First-principles data

* PbZrSe2S in Cm: DFT (LDA) (remark: doubtful: it includes the strain energy of another functional's geometry) alloy formation enthalpy from the R3m parent compounds PbZrS3 and PbZrSe3 -12.06 meV/atom